Relaxed structures from a DFT study of an adlayer of P(CH3)3 on Al/Cu-terminated η2-CuAl(001) (axes b < c < a)

They can include metastable forms and reference structures, such as a clean host or a free molecule. Learned potentials proposed many of the starting structures, and made any amorphous part.

A slab (Al60C6Cu55H18P2), relaxed in rev-vdW-DF2 with the first 80 atoms held:
141
Lattice="11.861 0 0 -5.7262 10.3872 0 0 0 30" pbc="T T F"
Al 3.222 1.439 6
Cu 5.719 1.651 6.026
Al -0.295 3.516 6
Cu 2.202 3.728 6.026
Al 8.048 5.594 6
Cu -1.315 5.806 6.026
Al 4.531 7.671 6
Cu 7.028 7.883 6.026
Al 1.013 9.749 6
Cu 3.511 9.961 6.026
Al 8.217 1.863 6.053
Al 4.699 3.94 6.053
Al 1.182 6.018 6.053
Al -2.335 8.095 6.053
Al 6.008 10.173 6.053
Cu 1.074 1.818 7.314
Cu 9.417 3.895 7.314
Cu 5.9 5.973 7.314
Cu 2.382 8.05 7.314
Cu -1.135 10.128 7.314
Cu 10.333 1.429 7.399
Cu 6.815 3.507 7.399
Cu 3.298 5.584 7.399
Cu -0.219 7.662 7.399
Cu -3.737 9.739 7.399
Al 5.745 1.694 8.638
Al 2.228 3.772 8.638
Al -1.29 5.849 8.638
Al 7.054 7.926 8.638
Al 3.536 10.004 8.638
Al 2.954 0.985 8.86
Al -0.563 3.063 8.86
Al 7.78 5.14 8.86
Al 4.263 7.217 8.86
Al 0.745 9.295 8.86
Al 0.163 0.276 9.083
Al 8.507 2.353 9.083
Al 4.989 4.431 9.083
Al 1.472 6.508 9.083
Al -2.046 8.586 9.083
Cu 7.436 0.541 10.321
Cu 3.919 2.618 10.321
Cu 0.401 4.696 10.321
Cu -3.116 6.773 10.321
Cu 5.227 8.851 10.321
Cu 4.834 0.152 10.406
Cu 1.317 2.229 10.406
Cu -2.201 4.307 10.406
Cu 6.143 6.384 10.406
Cu 2.625 8.462 10.406
Al 9.552 0.107 11.668
Cu 0.189 0.319 11.694
Al 2.686 0.531 11.72
Al 6.035 2.185 11.668
Cu 8.532 2.397 11.694
Al -0.832 2.608 11.72
Al 2.517 4.262 11.668
Cu 5.015 4.474 11.694
Al 7.512 4.686 11.72
Al -1 6.34 11.668
Cu 1.497 6.551 11.694
Al 3.995 6.763 11.72
Al -4.518 8.417 11.668
Cu -2.02 8.629 11.694
Al 0.477 8.841 11.72
Cu 7.404 0.486 12.982
Cu 3.886 2.564 12.982
Cu 0.369 4.641 12.982
Cu -3.148 6.718 12.982
Cu 5.195 8.796 12.982
Cu 4.802 0.097 13.067
Cu 1.284 2.175 13.067
Cu -2.233 4.252 13.067
Cu 6.111 6.33 13.067
Cu 2.593 8.407 13.067
Al 0.214 0.362 14.305
Al 8.557 2.44 14.305
Al 5.04 4.517 14.305
Al 1.523 6.595 14.305
Al -1.995 8.672 14.305
Al 5.782 1.756 14.543
Al -1.25 5.914 14.543
Al 7.091 7.992 14.543
Al 2.264 3.828 14.551
Al 3.568 10.063 14.551
Al 3.001 1.018 14.743
Al 0.751 9.352 14.744
Al -0.557 3.122 14.752
Al 7.813 5.195 14.758
Al 4.312 7.251 14.752
Cu 10.259 1.29 16.075
Cu 6.738 3.376 16.064
Cu 3.212 5.452 16.075
Cu -0.294 7.532 16.073
Cu -3.814 9.611 16.073
Cu 7.707 0.985 16.186
Cu 4.177 3.07 16.186
Cu 0.676 5.142 16.182
Cu -2.849 7.225 16.189
Cu 5.486 9.306 16.182
Al 0.625 1.054 17.099
Al 8.955 3.116 17.055
Al 5.44 5.191 17.055
Al 1.93 7.288 17.099
Al -1.609 9.325 17.115
Cu 3.064 1.156 17.253
Al 5.531 1.332 17.343
Cu -0.46 3.238 17.265
Cu 7.885 5.317 17.27
Al -1.493 5.481 17.333
Cu 4.367 7.392 17.265
Al 6.83 7.571 17.332
Cu 0.843 9.474 17.253
Al 2.038 3.451 17.437
Al 3.347 9.683 17.438
P 2.355 4.022 19.793
P 3.698 10.237 19.793
H -0.046 0.247 19.915
H 9.68 2.259 19.881
H 4.35 5.396 19.885
H 1.565 6.313 19.917
H 7.969 1.774 20.031
H 4.741 3.661 20.031
H 0.264 5.149 20.252
H 5.687 8.937 20.252
C 8.994 1.538 20.354
C 4.044 4.448 20.355
C 1.321 5.381 20.449
C 5.386 9.976 20.449
H 2.499 1.729 20.565
H 1.615 9.27 20.568
H 0.838 2.367 20.685
H 2.968 8.115 20.689
C 1.898 2.603 20.856
C 2.669 9.16 20.859
H 9.067 1.622 21.449
H 4.082 4.549 21.451
H 1.483 5.52 21.529
H 5.432 10.186 21.529
H 2.059 2.834 21.92
H 2.797 9.414 21.922

A slab (Al60C6Cu55H18P2), relaxed in rev-vdW-DF2 with the first 80 atoms held:
141
Lattice="11.861 0 0 -5.7262 10.3872 0 0 0 30" pbc="T T F"
Al 3.222 1.439 6
Cu 5.719 1.651 6.026
Al -0.295 3.516 6
Cu 2.202 3.728 6.026
Al 8.048 5.594 6
Cu -1.315 5.806 6.026
Al 4.531 7.671 6
Cu 7.028 7.883 6.026
Al 1.013 9.749 6
Cu 3.511 9.961 6.026
Al 8.217 1.863 6.053
Al 4.699 3.94 6.053
Al 1.182 6.018 6.053
Al -2.335 8.095 6.053
Al 6.008 10.173 6.053
Cu 1.074 1.818 7.314
Cu 9.417 3.895 7.314
Cu 5.9 5.973 7.314
Cu 2.382 8.05 7.314
Cu -1.135 10.128 7.314
Cu 10.333 1.429 7.399
Cu 6.815 3.507 7.399
Cu 3.298 5.584 7.399
Cu -0.219 7.662 7.399
Cu -3.737 9.739 7.399
Al 5.745 1.694 8.638
Al 2.228 3.772 8.638
Al -1.29 5.849 8.638
Al 7.054 7.926 8.638
Al 3.536 10.004 8.638
Al 2.954 0.985 8.86
Al -0.563 3.063 8.86
Al 7.78 5.14 8.86
Al 4.263 7.217 8.86
Al 0.745 9.295 8.86
Al 0.163 0.276 9.083
Al 8.507 2.353 9.083
Al 4.989 4.431 9.083
Al 1.472 6.508 9.083
Al -2.046 8.586 9.083
Cu 7.436 0.541 10.321
Cu 3.919 2.618 10.321
Cu 0.401 4.696 10.321
Cu -3.116 6.773 10.321
Cu 5.227 8.851 10.321
Cu 4.834 0.152 10.406
Cu 1.317 2.229 10.406
Cu -2.201 4.307 10.406
Cu 6.143 6.384 10.406
Cu 2.625 8.462 10.406
Al 9.552 0.107 11.668
Cu 0.189 0.319 11.694
Al 2.686 0.531 11.72
Al 6.035 2.185 11.668
Cu 8.532 2.397 11.694
Al -0.832 2.608 11.72
Al 2.517 4.262 11.668
Cu 5.015 4.474 11.694
Al 7.512 4.686 11.72
Al -1 6.34 11.668
Cu 1.497 6.551 11.694
Al 3.995 6.763 11.72
Al -4.518 8.417 11.668
Cu -2.02 8.629 11.694
Al 0.477 8.841 11.72
Cu 7.404 0.486 12.982
Cu 3.886 2.564 12.982
Cu 0.369 4.641 12.982
Cu -3.148 6.718 12.982
Cu 5.195 8.796 12.982
Cu 4.802 0.097 13.067
Cu 1.284 2.175 13.067
Cu -2.233 4.252 13.067
Cu 6.111 6.33 13.067
Cu 2.593 8.407 13.067
Al 0.214 0.362 14.305
Al 8.557 2.44 14.305
Al 5.04 4.517 14.305
Al 1.523 6.595 14.305
Al -1.995 8.672 14.305
Al 5.781 1.756 14.543
Al -1.25 5.914 14.543
Al 7.091 7.993 14.543
Al 2.264 3.828 14.551
Al 3.568 10.064 14.551
Al 3.001 1.018 14.743
Al 0.751 9.351 14.743
Al -0.557 3.122 14.751
Al 7.813 5.195 14.758
Al 4.311 7.251 14.751
Cu 10.258 1.29 16.075
Cu 6.738 3.376 16.064
Cu 3.211 5.453 16.074
Cu -0.294 7.532 16.073
Cu -3.815 9.612 16.073
Cu 7.707 0.986 16.186
Cu 4.177 3.071 16.187
Cu 0.675 5.143 16.182
Cu -2.85 7.226 16.189
Cu 5.485 9.307 16.183
Al 0.624 1.053 17.102
Al 8.954 3.116 17.055
Al 5.44 5.192 17.055
Al 1.929 7.288 17.102
Al -1.61 9.325 17.114
Cu 3.063 1.157 17.253
Al 5.531 1.333 17.344
Cu -0.462 3.238 17.264
Cu 7.884 5.317 17.27
Al -1.494 5.481 17.332
Cu 4.366 7.393 17.264
Al 6.829 7.571 17.332
Cu 0.842 9.474 17.252
Al 2.037 3.452 17.437
Al 3.346 9.683 17.437
P 2.346 4.024 19.794
P 3.689 10.232 19.795
H -0.047 0.193 19.933
H 9.717 2.249 19.886
H 4.294 5.465 19.882
H 1.47 6.285 19.931
H 7.996 1.796 20.029
H 4.743 3.744 20.031
H 0.217 5.071 20.269
H 5.648 8.891 20.268
C 9.015 1.541 20.355
C 4.02 4.509 20.354
C 1.265 5.342 20.461
C 5.368 9.937 20.462
H 2.581 1.736 20.558
H 1.58 9.315 20.558
H 0.896 2.305 20.679
H 2.9 8.123 20.675
C 1.945 2.583 20.852
C 2.63 9.175 20.851
H 9.084 1.622 21.451
H 4.056 4.612 21.45
H 1.429 5.483 21.541
H 5.409 10.146 21.543
H 2.096 2.818 21.917
H 2.762 9.418 21.916

A slab (Al60C9Cu55H27P3), relaxed in rev-vdW-DF2 with the first 80 atoms held:
154
Lattice="11.861 0 0 -5.7262 10.3872 0 0 0 30" pbc="T T F"
Al 3.222 1.439 6
Cu 5.719 1.651 6.026
Al -0.295 3.516 6
Cu 2.202 3.728 6.026
Al 8.048 5.594 6
Cu -1.315 5.806 6.026
Al 4.531 7.671 6
Cu 7.028 7.883 6.026
Al 1.013 9.749 6
Cu 3.511 9.961 6.026
Al 8.217 1.863 6.053
Al 4.699 3.94 6.053
Al 1.182 6.018 6.053
Al -2.335 8.095 6.053
Al 6.008 10.173 6.053
Cu 1.074 1.818 7.314
Cu 9.417 3.895 7.314
Cu 5.9 5.973 7.314
Cu 2.382 8.05 7.314
Cu -1.135 10.128 7.314
Cu 10.333 1.429 7.399
Cu 6.815 3.507 7.399
Cu 3.298 5.584 7.399
Cu -0.219 7.662 7.399
Cu -3.737 9.739 7.399
Al 5.745 1.694 8.638
Al 2.228 3.772 8.638
Al -1.29 5.849 8.638
Al 7.054 7.926 8.638
Al 3.536 10.004 8.638
Al 2.954 0.985 8.86
Al -0.563 3.063 8.86
Al 7.78 5.14 8.86
Al 4.263 7.217 8.86
Al 0.745 9.295 8.86
Al 0.163 0.276 9.083
Al 8.507 2.353 9.083
Al 4.989 4.431 9.083
Al 1.472 6.508 9.083
Al -2.046 8.586 9.083
Cu 7.436 0.541 10.321
Cu 3.919 2.618 10.321
Cu 0.401 4.696 10.321
Cu -3.116 6.773 10.321
Cu 5.227 8.851 10.321
Cu 4.834 0.152 10.406
Cu 1.317 2.229 10.406
Cu -2.201 4.307 10.406
Cu 6.143 6.384 10.406
Cu 2.625 8.462 10.406
Al 9.552 0.107 11.668
Cu 0.189 0.319 11.694
Al 2.686 0.531 11.72
Al 6.035 2.185 11.668
Cu 8.532 2.397 11.694
Al -0.832 2.608 11.72
Al 2.517 4.262 11.668
Cu 5.015 4.474 11.694
Al 7.512 4.686 11.72
Al -1 6.34 11.668
Cu 1.497 6.551 11.694
Al 3.995 6.763 11.72
Al -4.518 8.417 11.668
Cu -2.02 8.629 11.694
Al 0.477 8.841 11.72
Cu 7.404 0.486 12.982
Cu 3.886 2.564 12.982
Cu 0.369 4.641 12.982
Cu -3.148 6.718 12.982
Cu 5.195 8.796 12.982
Cu 4.802 0.097 13.067
Cu 1.284 2.175 13.067
Cu -2.233 4.252 13.067
Cu 6.111 6.33 13.067
Cu 2.593 8.407 13.067
Al 0.214 0.362 14.305
Al 8.557 2.44 14.305
Al 5.04 4.517 14.305
Al 1.523 6.595 14.305
Al -1.995 8.672 14.305
Al 5.784 1.773 14.531
Al 2.263 3.827 14.547
Al -1.252 5.913 14.526
Al 7.085 7.985 14.547
Al 3.586 10.076 14.531
Al -0.559 3.108 14.732
Al 7.818 5.166 14.732
Al 3.005 1.021 14.764
Al 4.269 7.279 14.763
Al 0.779 9.352 14.766
Cu 10.232 1.306 16.082
Cu 6.756 3.359 16.082
Cu 3.223 5.44 16.078
Cu -0.302 7.522 16.067
Cu -3.827 9.604 16.078
Cu 7.694 0.978 16.169
Cu 4.168 3.076 16.202
Cu 0.662 5.126 16.151
Cu -2.865 7.209 16.152
Cu 5.508 9.289 16.201
Al 0.597 1.046 17.104
Al 5.454 5.183 17.103
Al 1.917 7.255 17.055
Al -1.606 9.337 17.055
Cu -0.481 3.221 17.23
Cu 7.88 5.288 17.23
Cu 3.04 1.159 17.287
Al 5.505 1.318 17.296
Al -1.549 5.41 17.257
Cu 4.373 7.376 17.287
Cu 0.842 9.458 17.285
Al 3.323 9.612 17.296
Al 8.885 2.993 17.353
Al 2.008 3.447 17.435
Al 6.875 7.577 17.434
P 8.646 2.6 19.78
P 2.135 4.163 19.782
H 0.246 5.696 19.818
H -2.161 7.148 19.82
P -4.426 8.04 19.781
H 1.115 0.054 19.927
H 4.318 5.181 19.928
H 1.801 6.564 19.877
H -2.171 8.929 19.875
H 8.894 0.211 20.126
H 6.426 1.682 20.123
H 6.43 3.463 20.128
H 10.458 1.065 20.156
C 1.25 5.693 20.268
C -2.658 8.022 20.268
H 4.342 3.465 20.429
H 5.74 9.618 20.416
C 9.416 1.105 20.5
H 0.433 2.595 20.526
C 6.961 2.572 20.489
H -1.354 3.984 20.484
C 3.791 4.411 20.512
H 8.99 4.899 20.468
H 6.905 5.787 20.526
C -5.027 9.603 20.508
H 2.078 1.994 20.839
C 9.443 3.939 20.75
H 5.575 6.926 20.839
C 1.43 2.881 20.889
C 6.665 6.796 20.888
H 1.177 5.772 21.364
H -2.553 7.999 21.364
H 9.383 1.124 21.601
H 6.985 2.567 21.591
H 3.732 4.716 21.569
H -4.739 9.701 21.567
H 9.329 3.767 21.833
H 1.367 3.237 21.929
H 7.007 6.916 21.928

A slab (Al60C9Cu55H27P3), relaxed in rev-vdW-DF2 with the first 80 atoms held:
154
Lattice="11.861 0 0 -5.7262 10.3872 0 0 0 30" pbc="T T F"
Al 3.222 1.439 6
Cu 5.719 1.651 6.026
Al -0.295 3.516 6
Cu 2.202 3.728 6.026
Al 8.048 5.594 6
Cu -1.315 5.806 6.026
Al 4.531 7.671 6
Cu 7.028 7.883 6.026
Al 1.013 9.749 6
Cu 3.511 9.961 6.026
Al 8.217 1.863 6.053
Al 4.699 3.94 6.053
Al 1.182 6.018 6.053
Al -2.335 8.095 6.053
Al 6.008 10.173 6.053
Cu 1.074 1.818 7.314
Cu 9.417 3.895 7.314
Cu 5.9 5.973 7.314
Cu 2.382 8.05 7.314
Cu -1.135 10.128 7.314
Cu 10.333 1.429 7.399
Cu 6.815 3.507 7.399
Cu 3.298 5.584 7.399
Cu -0.219 7.662 7.399
Cu -3.737 9.739 7.399
Al 5.745 1.694 8.638
Al 2.228 3.772 8.638
Al -1.29 5.849 8.638
Al 7.054 7.926 8.638
Al 3.536 10.004 8.638
Al 2.954 0.985 8.86
Al -0.563 3.063 8.86
Al 7.78 5.14 8.86
Al 4.263 7.217 8.86
Al 0.745 9.295 8.86
Al 0.163 0.276 9.083
Al 8.507 2.353 9.083
Al 4.989 4.431 9.083
Al 1.472 6.508 9.083
Al -2.046 8.586 9.083
Cu 7.436 0.541 10.321
Cu 3.919 2.618 10.321
Cu 0.401 4.696 10.321
Cu -3.116 6.773 10.321
Cu 5.227 8.851 10.321
Cu 4.834 0.152 10.406
Cu 1.317 2.229 10.406
Cu -2.201 4.307 10.406
Cu 6.143 6.384 10.406
Cu 2.625 8.462 10.406
Al 9.552 0.107 11.668
Cu 0.189 0.319 11.694
Al 2.686 0.531 11.72
Al 6.035 2.185 11.668
Cu 8.532 2.397 11.694
Al -0.832 2.608 11.72
Al 2.517 4.262 11.668
Cu 5.015 4.474 11.694
Al 7.512 4.686 11.72
Al -1 6.34 11.668
Cu 1.497 6.551 11.694
Al 3.995 6.763 11.72
Al -4.518 8.417 11.668
Cu -2.02 8.629 11.694
Al 0.477 8.841 11.72
Cu 7.404 0.486 12.982
Cu 3.886 2.564 12.982
Cu 0.369 4.641 12.982
Cu -3.148 6.718 12.982
Cu 5.195 8.796 12.982
Cu 4.802 0.097 13.067
Cu 1.284 2.175 13.067
Cu -2.233 4.252 13.067
Cu 6.111 6.33 13.067
Cu 2.593 8.407 13.067
Al 0.214 0.362 14.305
Al 8.557 2.44 14.305
Al 5.04 4.517 14.305
Al 1.523 6.595 14.305
Al -1.995 8.672 14.305
Al 5.787 1.768 14.523
Al 2.271 3.844 14.522
Al -1.25 5.922 14.531
Al 7.084 7.977 14.541
Al 3.581 10.074 14.531
Al 7.826 5.168 14.739
Al 4.265 7.271 14.738
Al 2.986 1.039 14.764
Al -0.527 3.107 14.767
Al 0.767 9.348 14.767
Cu 10.207 1.308 16.105
Cu 6.754 3.36 16.069
Cu 3.199 5.459 16.069
Cu -0.266 7.494 16.105
Cu -3.823 9.593 16.061
Cu 7.69 0.96 16.163
Cu 4.18 3.062 16.182
Cu 0.646 5.122 16.164
Cu -2.868 7.211 16.16
Cu 5.491 9.28 16.159
Al 0.58 1.014 17.049
Al 5.434 5.184 17.077
Al -1.602 9.305 17.055
Cu 7.859 5.306 17.24
Cu 4.369 7.366 17.238
Cu 3.042 1.133 17.276
Al 5.511 1.278 17.267
Cu -0.502 3.209 17.284
Al 1.975 3.366 17.266
Al -1.579 5.406 17.258
Cu 0.843 9.419 17.285
Al 3.288 9.537 17.257
Al 8.845 2.986 17.393
Al 1.863 7.111 17.393
Al 6.858 7.596 17.432
P 8.263 2.665 19.783
P 1.872 6.447 19.785
P 7.268 8.304 19.757
H 1.03 0.34 19.861
H 5.837 2.459 19.877
H 2.793 4.194 19.884
H 6.355 4.159 19.883
H 4.072 5.428 19.873
H -2.359 9.253 19.867
H 5.542 9.986 19.933
H 7.742 0.323 19.997
H 0.02 4.923 20.012
H -2.342 7.472 19.989
C 6.574 3.164 20.297
C 3.089 5.173 20.295
C -2.855 8.384 20.328
C -5.286 9.909 20.305
H 9.44 0.646 20.431
C 8.408 1.007 20.544
H -2.587 4.734 20.546
H -0.453 6.586 20.45
H 3.24 8.312 20.518
C 0.333 5.826 20.556
H -1.497 3.344 20.774
H 6.959 6.128 20.783
H 5.44 7.059 20.754
H 1.509 8.616 20.794
C 9.324 3.686 20.877
C 6.521 7.122 20.945
C 2.303 7.86 20.872
H 6.487 3.176 21.395
H 3.147 5.109 21.394
H -2.796 8.467 21.425
H -5.272 9.998 21.403
H 8.14 1.029 21.612
H 0.482 5.595 21.624
H 9.007 3.604 21.928
H 2.408 7.538 21.92
H 6.697 7.44 21.985

A slab (Al60C9Cu55H27P3), relaxed in rev-vdW-DF2 with the first 80 atoms held:
154
Lattice="11.861 0 0 -5.7262 10.3872 0 0 0 30" pbc="T T F"
Al 3.222 1.439 6
Cu 5.719 1.651 6.026
Al -0.295 3.516 6
Cu 2.202 3.728 6.026
Al 8.048 5.594 6
Cu -1.315 5.806 6.026
Al 4.531 7.671 6
Cu 7.028 7.883 6.026
Al 1.013 9.749 6
Cu 3.511 9.961 6.026
Al 8.217 1.863 6.053
Al 4.699 3.94 6.053
Al 1.182 6.018 6.053
Al -2.335 8.095 6.053
Al 6.008 10.173 6.053
Cu 1.074 1.818 7.314
Cu 9.417 3.895 7.314
Cu 5.9 5.973 7.314
Cu 2.382 8.05 7.314
Cu -1.135 10.128 7.314
Cu 10.333 1.429 7.399
Cu 6.815 3.507 7.399
Cu 3.298 5.584 7.399
Cu -0.219 7.662 7.399
Cu -3.737 9.739 7.399
Al 5.745 1.694 8.638
Al 2.228 3.772 8.638
Al -1.29 5.849 8.638
Al 7.054 7.926 8.638
Al 3.536 10.004 8.638
Al 2.954 0.985 8.86
Al -0.563 3.063 8.86
Al 7.78 5.14 8.86
Al 4.263 7.217 8.86
Al 0.745 9.295 8.86
Al 0.163 0.276 9.083
Al 8.507 2.353 9.083
Al 4.989 4.431 9.083
Al 1.472 6.508 9.083
Al -2.046 8.586 9.083
Cu 7.436 0.541 10.321
Cu 3.919 2.618 10.321
Cu 0.401 4.696 10.321
Cu -3.116 6.773 10.321
Cu 5.227 8.851 10.321
Cu 4.834 0.152 10.406
Cu 1.317 2.229 10.406
Cu -2.201 4.307 10.406
Cu 6.143 6.384 10.406
Cu 2.625 8.462 10.406
Al 9.552 0.107 11.668
Cu 0.189 0.319 11.694
Al 2.686 0.531 11.72
Al 6.035 2.185 11.668
Cu 8.532 2.397 11.694
Al -0.832 2.608 11.72
Al 2.517 4.262 11.668
Cu 5.015 4.474 11.694
Al 7.512 4.686 11.72
Al -1 6.34 11.668
Cu 1.497 6.551 11.694
Al 3.995 6.763 11.72
Al -4.518 8.417 11.668
Cu -2.02 8.629 11.694
Al 0.477 8.841 11.72
Cu 7.404 0.486 12.982
Cu 3.886 2.564 12.982
Cu 0.369 4.641 12.982
Cu -3.148 6.718 12.982
Cu 5.195 8.796 12.982
Cu 4.802 0.097 13.067
Cu 1.284 2.175 13.067
Cu -2.233 4.252 13.067
Cu 6.111 6.33 13.067
Cu 2.593 8.407 13.067
Al 0.214 0.362 14.305
Al 8.557 2.44 14.305
Al 5.04 4.517 14.305
Al 1.523 6.595 14.305
Al -1.995 8.672 14.305
Al 5.784 1.772 14.531
Al 2.264 3.827 14.547
Al -1.252 5.913 14.527
Al 7.085 7.985 14.547
Al 3.586 10.076 14.531
Al -0.559 3.108 14.732
Al 7.818 5.166 14.732
Al 3.005 1.021 14.763
Al 4.27 7.279 14.763
Al 0.779 9.352 14.766
Cu 10.232 1.306 16.082
Cu 6.756 3.359 16.082
Cu 3.224 5.439 16.078
Cu -0.302 7.522 16.066
Cu -3.827 9.603 16.078
Cu 7.695 0.978 16.17
Cu 4.168 3.075 16.201
Cu 0.662 5.125 16.152
Cu -2.865 7.208 16.152
Cu 5.508 9.289 16.201
Al 0.597 1.045 17.104
Al 5.454 5.182 17.104
Al 1.917 7.255 17.055
Al -1.606 9.336 17.055
Cu -0.481 3.221 17.23
Cu 7.88 5.288 17.23
Cu 3.04 1.158 17.287
Al 5.505 1.318 17.296
Al -1.549 5.409 17.257
Cu 4.373 7.376 17.287
Cu 0.842 9.458 17.285
Al 3.322 9.611 17.295
Al 8.885 2.993 17.354
Al 2.009 3.446 17.434
Al 6.875 7.577 17.434
P 8.655 2.593 19.78
P 2.142 4.155 19.782
H 0.269 5.709 19.821
H -2.163 7.127 19.815
P -4.423 8.03 19.782
H 1.134 0.045 19.939
H 4.334 5.153 19.935
H 1.833 6.559 19.878
H -2.163 8.907 19.877
H 8.917 0.206 20.123
H 10.478 1.065 20.129
H 6.444 1.658 20.128
H 6.436 3.44 20.152
C 1.273 5.694 20.269
C -2.655 8.001 20.267
H 4.342 3.432 20.417
H 5.755 9.618 20.429
C 9.442 1.102 20.489
C 6.974 2.549 20.5
H 0.424 2.602 20.521
H -1.354 3.998 20.47
C 3.8 4.382 20.512
H 8.977 4.891 20.481
H 6.897 5.778 20.52
C -5.012 9.595 20.517
C 9.447 3.936 20.75
H 2.063 1.988 20.838
H 5.573 6.922 20.838
C 1.422 2.879 20.886
C 6.662 6.787 20.886
H 1.203 5.774 21.366
H -2.549 7.975 21.363
H 9.425 1.12 21.591
H 7.006 2.533 21.601
H 3.746 4.677 21.572
H -4.721 9.687 21.576
H 9.348 3.755 21.832
H 1.36 3.236 21.926
H 7.006 6.902 21.925

A slab (Al60C9Cu55H27P3), relaxed in rev-vdW-DF2 with the first 80 atoms held:
154
Lattice="11.861 0 0 -5.7262 10.3872 0 0 0 30" pbc="T T F"
Al 3.222 1.439 6
Cu 5.719 1.651 6.026
Al -0.295 3.516 6
Cu 2.202 3.728 6.026
Al 8.048 5.594 6
Cu -1.315 5.806 6.026
Al 4.531 7.671 6
Cu 7.028 7.883 6.026
Al 1.013 9.749 6
Cu 3.511 9.961 6.026
Al 8.217 1.863 6.053
Al 4.699 3.94 6.053
Al 1.182 6.018 6.053
Al -2.335 8.095 6.053
Al 6.008 10.173 6.053
Cu 1.074 1.818 7.314
Cu 9.417 3.895 7.314
Cu 5.9 5.973 7.314
Cu 2.382 8.05 7.314
Cu -1.135 10.128 7.314
Cu 10.333 1.429 7.399
Cu 6.815 3.507 7.399
Cu 3.298 5.584 7.399
Cu -0.219 7.662 7.399
Cu -3.737 9.739 7.399
Al 5.745 1.694 8.638
Al 2.228 3.772 8.638
Al -1.29 5.849 8.638
Al 7.054 7.926 8.638
Al 3.536 10.004 8.638
Al 2.954 0.985 8.86
Al -0.563 3.063 8.86
Al 7.78 5.14 8.86
Al 4.263 7.217 8.86
Al 0.745 9.295 8.86
Al 0.163 0.276 9.083
Al 8.507 2.353 9.083
Al 4.989 4.431 9.083
Al 1.472 6.508 9.083
Al -2.046 8.586 9.083
Cu 7.436 0.541 10.321
Cu 3.919 2.618 10.321
Cu 0.401 4.696 10.321
Cu -3.116 6.773 10.321
Cu 5.227 8.851 10.321
Cu 4.834 0.152 10.406
Cu 1.317 2.229 10.406
Cu -2.201 4.307 10.406
Cu 6.143 6.384 10.406
Cu 2.625 8.462 10.406
Al 9.552 0.107 11.668
Cu 0.189 0.319 11.694
Al 2.686 0.531 11.72
Al 6.035 2.185 11.668
Cu 8.532 2.397 11.694
Al -0.832 2.608 11.72
Al 2.517 4.262 11.668
Cu 5.015 4.474 11.694
Al 7.512 4.686 11.72
Al -1 6.34 11.668
Cu 1.497 6.551 11.694
Al 3.995 6.763 11.72
Al -4.518 8.417 11.668
Cu -2.02 8.629 11.694
Al 0.477 8.841 11.72
Cu 7.404 0.486 12.982
Cu 3.886 2.564 12.982
Cu 0.369 4.641 12.982
Cu -3.148 6.718 12.982
Cu 5.195 8.796 12.982
Cu 4.802 0.097 13.067
Cu 1.284 2.175 13.067
Cu -2.233 4.252 13.067
Cu 6.111 6.33 13.067
Cu 2.593 8.407 13.067
Al 0.214 0.362 14.305
Al 8.557 2.44 14.305
Al 5.04 4.517 14.305
Al 1.523 6.595 14.305
Al -1.995 8.672 14.305
Al 5.785 1.767 14.53
Al 2.257 3.822 14.541
Al -1.245 5.918 14.531
Al 7.096 8 14.522
Al 3.58 10.076 14.523
Al 3 1.014 14.739
Al -0.561 3.117 14.738
Al 7.801 5.193 14.767
Al 4.295 7.271 14.764
Al 0.781 9.34 14.766
Cu 10.234 1.304 16.069
Cu 6.769 3.338 16.105
Cu 3.212 5.438 16.061
Cu -0.345 7.54 16.105
Cu -3.798 9.592 16.07
Cu 7.68 0.967 16.163
Cu 4.167 3.056 16.159
Cu 0.665 5.126 16.161
Cu -2.862 7.192 16.164
Cu 5.489 9.294 16.182
Al 1.889 7.248 17.047
Al 0.608 1.03 17.076
Al 5.432 5.15 17.054
Cu 3.032 1.151 17.241
Cu -0.456 3.212 17.239
Al 5.456 1.251 17.257
Cu 7.878 5.263 17.285
Al -1.538 5.382 17.259
Cu 4.351 7.366 17.276
Al 6.82 7.509 17.267
Cu 0.806 9.441 17.284
Al 3.285 9.599 17.268
Al 8.898 2.954 17.394
Al 2.033 3.442 17.435
Al -1.708 9.219 17.394
P 8.906 2.283 19.784
P 2.453 4.155 19.759
H 2.392 6.58 19.849
P -2.294 8.895 19.785
H 9.895 0.059 19.87
H -0.725 1.33 19.883
H 4.704 5.062 19.865
H 0.758 5.869 19.94
H -4.72 8.685 19.873
H -4.204 10.385 19.885
H 7.1 0.703 20
H 4.689 3.282 19.991
H -2.81 6.552 20.002
C 10.157 1.042 20.293
C 4.193 4.203 20.329
C 1.792 5.775 20.302
C -3.985 9.389 20.296
H 6.575 2.348 20.444
H -1.111 6.877 20.426
C 7.385 1.613 20.549
H -1.639 4.178 20.537
C -2.142 7.237 20.545
H 4.431 0.581 20.55
H 2.09 1.988 20.791
H 0.599 2.963 20.772
H 8.481 4.442 20.792
H -0.198 9.585 20.783
C 9.291 3.704 20.879
C -1.24 9.921 20.881
C 1.682 2.995 20.954
H 10.208 0.968 21.392
H 4.254 4.289 21.425
H 1.819 5.87 21.399
H -4.074 9.398 21.395
H 7.538 1.382 21.616
H -2.405 7.259 21.614
H 9.391 3.383 21.928
H -1.561 9.838 21.931
H 1.875 3.309 21.991
